Relaxed structures from a DFT study of an O vacancy near the interface of amorphous La2O3 on amorphous HfO2

They can include metastable forms and reference structures, such as a clean host or a free molecule. Learned potentials proposed many of the starting structures, and made any amorphous part.

A periodic cell (Hf80La72O267, charge -2), relaxed in HSE06:
419
Lattice="11 11 0 -11 11 0 0 0 24.8596" pbc="T T T"
La -9.021 9.175 0.11
La 1.969 9.177 0.091
La 1.189 4.686 0.268
O 4.44 6.156 0.313
Hf -1.343 7.121 0.348
La 1.2 15.69 0.281
O 4.44 17.144 0.308
Hf -1.333 18.119 0.347
O -2.714 13.178 0.378
O 8.291 13.169 0.362
O 0.576 7.389 0.862
La -3.414 10.528 0.905
La 7.591 10.543 0.892
O -10.274 10.842 0.887
O 0.728 10.846 0.888
O 0.577 18.392 0.872
La -6.605 12.929 1.098
La 4.403 12.941 1.091
O -2.154 19.518 1.445
O 0.318 3.028 1.491
La -3.401 4.343 1.481
O -2.141 8.517 1.475
O 0.329 14.026 1.495
La -3.406 15.354 1.477
O -5.091 8.565 1.585
O 5.908 8.588 1.571
O -1.498 5.63 1.729
O -1.495 16.624 1.716
O -8.107 8.561 2.064
O 2.883 8.579 2.052
O -4.969 11.586 2.276
O 6.028 11.601 2.267
O -7.187 14.758 2.401
O 3.826 14.764 2.395
La 4.04 5.956 2.84
La 4.05 16.97 2.846
La 0.781 0.787 2.98
La 0.796 11.778 2.987
O -4.605 5.714 3.059
O -4.616 16.717 3.054
La -6.425 9.762 3.232
La 4.573 9.771 3.209
O -7.727 11.815 3.155
O 3.277 11.813 3.173
La 0.787 7.955 3.29
La 0.81 18.953 3.329
La -3.283 7.689 3.442
La -3.293 18.704 3.411
O -2.842 3.468 3.546
O -1.459 11.193 3.477
O 9.529 11.196 3.469
O -2.841 14.481 3.551
La -0.359 4.271 3.664
O 1.598 5.879 3.697
La -0.36 15.265 3.671
O 1.593 16.854 3.696
La 7.576 12.235 4.021
La -3.413 12.25 4.011
O 1.014 2.591 4.518
O -1.239 7.845 4.499
O -4.404 9.358 4.508
O 6.624 9.412 4.493
O -9.891 10.002 4.465
O 1.114 9.979 4.469
O 1.023 13.586 4.523
La -7.511 13.747 4.548
La 3.506 13.764 4.542
O -1.259 18.855 4.452
O 4.279 4.94 5.042
O -7.129 8.214 5.009
O 3.922 8.237 5.012
O 4.288 15.952 5.037
La -4.401 4.526 5.275
O -5.208 13.277 5.263
O 5.806 13.27 5.284
La -4.408 15.532 5.269
La -1.112 10.067 5.68
La 9.883 10.07 5.684
O -0.917 4.387 5.838
O -3.664 6.655 5.836
O -0.923 15.385 5.848
O -3.678 17.676 5.794
La -8.346 10.459 6.22
La 2.692 10.502 6.197
O -2.595 11.826 6.176
O 8.446 11.879 6.203
La 2.655 6.433 6.348
La 2.615 17.418 6.352
La 5.735 8.31 6.524
O 0.669 18.636 6.516
O 0.693 7.564 6.626
La -5.319 8.241 6.557
La -1.401 17.569 6.619
La -1.384 6.544 6.667
O 2.868 12.943 6.738
O -8.152 12.941 6.759
La 0.511 2.666 6.898
La 0.552 13.661 6.895
O -5.932 10.458 7.11
O 5.124 10.528 7.132
O 0.599 10.892 7.131
O -10.418 10.862 7.151
La -4.467 12.239 7.411
La 6.6 12.276 7.446
O 1.736 4.55 7.637
O 1.721 15.541 7.605
O -1.816 8.79 7.693
O -1.9 19.819 7.652
O -7.972 8.734 7.817
O 3.064 8.835 7.801
O 4.325 5.879 7.911
O -4.521 14.567 7.918
O 6.445 14.593 7.899
O 4.319 16.886 7.904
La -7.045 14.53 8.252
La 3.893 14.545 8.273
La 0.684 8.935 8.53
La 0.627 19.858 8.527
O -1.391 5.728 8.929
O -1.414 16.967 8.9
O -5.068 8.201 9.101
O 5.879 8.192 9.079
O 0.288 2.453 9.269
O 0.531 13.405 9.3
La -6.699 9.984 9.376
La 4.382 10.063 9.37
O -3.517 11.336 9.49
O -6.497 12.366 9.513
La -3.375 4.767 9.568
O 7.364 11.224 9.637
O 4.513 12.462 9.585
La -3.271 15.785 9.584
La 8.026 8.946 9.733
La -2.949 9.088 9.687
La 0.703 5.028 9.839
La 0.534 15.939 9.945
O 1.661 18.074 9.947
La 4.075 6.718 9.988
O 1.777 7.145 9.976
O -8.963 10.35 9.976
O 2.14 10.387 10.033
La 3.927 17.646 9.999
La -1.246 12.064 10.203
O 2.862 3.972 10.314
La 9.681 11.98 10.271
O -0.713 9.695 10.352
O 2.867 15.135 10.353
O -0.795 20.624 10.375
O -2.58 2.924 10.643
La -8.927 12.498 10.589
O -1.763 14.464 10.581
La 2.143 12.494 10.734
O -5.148 15.058 11.133
O 5.801 15.205 11.118
La -4.896 12.759 11.332
La 6.188 12.872 11.29
O -7.104 8.616 11.517
O 3.939 8.609 11.574
O -3.283 16.996 11.656
O -2.999 5.759 11.844
La 1.373 8.871 11.766
La 1.236 19.816 11.759
O 0.142 1.685 12.024
O -2.593 12.226 12.088
O 0.121 12.391 12.215
O 4.405 5.92 12.316
O 7.585 9.432 12.265
O -3.277 9.55 12.261
O -7.248 12.613 12.329
O 4.415 16.982 12.346
O -0.246 18.01 12.329
O 0.919 4.721 12.363
O -0.167 7.176 12.355
O 3.819 12.748 12.381
O 0.932 15.639 12.437
La 3.13 3.919 12.709
La 3.155 15.02 12.748
La -1.486 3.398 12.832
Hf -4.653 5.203 12.837
O 8.914 11.957 12.786
Hf -4.67 16.141 12.834
La -1.381 14.258 12.913
La -2.292 7.674 13.09
O -9.337 10.656 13.122
La -2.336 18.589 13.09
O 2.035 10.743 13.207
Hf -6.771 7.811 13.319
O -3.798 14.348 13.347
O 7.146 14.296 13.279
Hf 4.263 7.718 13.355
O 5.978 11.8 13.537
O -4.814 11.853 13.52
O 2.231 18.443 13.505
O -4.759 7.256 13.623
O 2.26 7.498 13.596
Hf -2.937 11.007 13.584
O 6.223 7.162 13.714
Hf -0.11 0.522 13.814
Hf 0.76 6.194 13.814
Hf 7.814 10.689 13.807
Hf 0.721 17.182 13.832
Hf 3.851 11.418 13.973
Hf -7.7 11.499 14.011
O -1.093 9.882 14.109
Hf 0.405 11.579 14.131
O 1.736 1.951 14.362
O 4.434 9.494 14.388
O -6.835 9.593 14.364
O -1.435 12.499 14.528
O -5.867 15.343 14.456
O 5.219 15.425 14.475
O -0.394 4.646 14.689
O 1.307 13.273 14.664
O -0.415 15.581 14.742
O -0.765 2.182 14.791
O 2.293 4.888 14.831
O -3.104 5.865 14.795
O -3.109 16.785 14.792
Hf -4.726 13.401 14.922
Hf 6.263 13.487 14.932
O 2.379 16.037 14.897
O -0.691 7.273 15.001
O -0.741 18.268 15.029
O -6.714 12.876 15.098
O 4.197 13.003 15.087
O 7.663 9.067 15.33
O -6.527 7.15 15.438
O -3.325 8.959 15.42
O 4.434 7.123 15.497
Hf 0.989 3.3 15.598
Hf -4.424 7.134 15.734
O -3.509 11.708 15.671
O 7.413 11.892 15.665
Hf 6.563 7.076 15.796
O 2.732 10.88 15.902
Hf -1.228 20.224 15.891
O -2.942 3.374 15.998
Hf -1.262 8.948 16.046
O -8.261 10.903 16.025
Hf 1.109 14.718 15.986
Hf 3.999 4.752 16.119
O -10.913 10.955 16.057
O -3.001 14.217 16.064
Hf 4.112 15.899 16.128
Hf -1.599 16.577 16.131
Hf -1.608 5.452 16.152
O -0.011 10.994 16.182
Hf -7.033 9.142 16.396
Hf 3.978 9.112 16.388
O 5.141 11.022 16.508
Hf 9.318 12.384 16.481
O -5.852 10.979 16.609
O 2.74 3.274 16.741
Hf -1.751 12.439 16.66
O 5.459 14.038 16.873
O -5.635 14.054 16.907
O 2.91 14.431 16.868
O 0.396 16.691 16.902
O 0.239 5.801 16.992
O -2.354 7.195 17.038
O -2.553 18.154 17.028
Hf -4.145 10.219 17.062
Hf 6.858 10.292 17.072
O -0.208 2.829 17.198
O -5.077 5.595 17.178
O -5.223 8.434 17.213
O 2.265 8.382 17.189
O 5.809 8.492 17.187
Hf -7.228 12.493 17.188
Hf 3.773 12.526 17.172
O -0.312 13.867 17.172
O -5.114 16.556 17.187
O 2.243 19.364 17.161
O -2.149 10.441 17.45
O 8.862 10.491 17.424
Hf 1.464 10.327 17.549
O 3.311 5.955 17.618
Hf -9.555 10.313 17.558
O 3.351 17.049 17.638
O -0.145 8.937 17.739
O -0.174 19.963 17.683
Hf 7.168 14.595 17.84
Hf -3.909 14.652 17.835
O -2.256 4.877 18.041
O -2.244 15.869 18.002
O 1.858 12.367 18.053
O -9.121 12.29 18.172
O -3.097 12.806 18.22
O 8.037 12.823 18.192
Hf 1.411 6.561 18.306
O -7.506 10.226 18.32
O 3.498 10.323 18.265
Hf 1.428 17.653 18.295
Hf -6.125 6.246 18.942
O 1.438 4.531 19.048
Hf 4.808 6.231 18.951
O -4.727 10.277 19.023
O 6.253 10.33 18.997
O 1.424 15.503 19
Hf 0.593 2.623 19.127
O 4.622 12.685 19.145
Hf -2.082 6.52 19.164
O -2.51 8.497 19.246
O 8.46 8.487 19.204
O -0.876 12.04 19.17
O -6.364 12.656 19.167
Hf 0.572 13.622 19.161
Hf -2.163 17.5 19.161
O -0.799 0.979 19.34
Hf -1.134 10.001 19.332
Hf 9.881 9.95 19.32
O -4.122 6.51 19.635
O -10.04 10.136 19.573
O 0.941 10.284 19.57
O -4.173 17.499 19.64
O -0.184 17.959 19.629
O -0.135 6.972 19.704
O 4.456 4.542 19.841
O 4.462 15.575 19.843
Hf -6.517 10.762 19.948
Hf 4.467 10.786 19.945
O -3.973 14.415 19.85
O 7.035 14.379 19.85
O 2.765 6.63 20.105
O -6.201 7.902 20.108
O 4.792 7.944 20.055
O 2.678 17.658 20.098
Hf -4.301 8.604 20.176
Hf 6.689 8.628 20.154
O -1.056 3.304 20.304
Hf 8.48 12.815 20.345
Hf -2.557 12.851 20.346
O -1.062 14.295 20.316
Hf 2.44 4.668 20.843
O -2.512 10.745 20.803
O 8.431 10.684 20.786
O 1.717 13.613 20.846
Hf -5.73 13.83 20.786
Hf 5.281 13.84 20.781
Hf 2.432 15.679 20.803
O 1.74 2.632 20.866
O -7.823 9.642 21.217
O 3.159 9.636 21.157
O -1.927 5.854 21.29
O -0.652 9.127 21.271
O -1.941 16.847 21.287
O -0.664 20.105 21.275
O -5.252 9.93 21.432
O 5.718 9.938 21.411
O 0.66 5.216 21.544
Hf -9.766 9.925 21.491
Hf 1.233 9.938 21.48
O 0.645 16.205 21.505
O -4.276 12.688 21.646
O -6.866 12.046 21.674
O 4.119 12.049 21.657
O 6.711 12.67 21.651
Hf -7.388 7.633 21.849
Hf 3.62 7.637 21.831
O -3.412 7.937 21.832
O 7.563 7.935 21.803
Hf -0.185 7.021 21.943
Hf -0.192 18.012 21.92
O -7.243 14.497 22.043
O 3.736 14.5 22.017
Hf -0.887 4.024 22.245
Hf -0.89 15.031 22.268
O -4.869 15.237 22.322
O 6.126 15.231 22.305
O -1.895 2.171 22.411
O 1.548 8.115 22.429
O -1.9 13.189 22.426
O 1.533 19.107 22.442
Hf -3.63 5.932 22.503
Hf -2.416 9.571 22.546
Hf 8.573 9.553 22.536
Hf -3.639 16.938 22.507
O 3.005 5.841 22.613
O 2.999 16.832 22.592
O -5.608 6.671 22.708
O 5.385 6.685 22.697
O -9.898 11.439 22.691
O 1.105 11.432 22.697
Hf -8.509 13.008 22.805
Hf 2.489 13.016 22.808
Hf -6.009 10.695 23.134
Hf 5 10.71 23.126
O 0.641 3.121 23.371
O -2.599 4.374 23.402
O -1.273 8.097 23.394
O 0.647 14.119 23.371
O -2.597 15.389 23.427
O -1.306 19.048 23.37
Hf -3.732 13.564 23.498
Hf 7.271 13.558 23.484
Hf 4.517 4.762 23.623
Hf 4.517 15.762 23.609
O -0.41 5.742 23.678
O -6.885 8.798 23.676
O 4.111 8.824 23.663
O -0.381 16.733 23.666
O 6.696 9.434 23.837
O -4.301 9.425 23.857
O -1.926 10.739 23.989
O 9.088 10.719 23.977
O -7.626 11.567 24.146
O 3.38 11.587 24.133
O -4.936 11.973 24.204
O 6.067 11.975 24.211
O 3.078 3.386 24.383
O 3.082 14.39 24.375
O -3.561 6.611 24.456
O -3.583 17.615 24.457
La -0.515 1.425 24.564
Hf 5.684 7.741 24.65
La -0.52 12.435 24.581
Hf -5.306 7.728 24.659
O -5.134 14.617 24.786
O 5.87 14.619 24.771
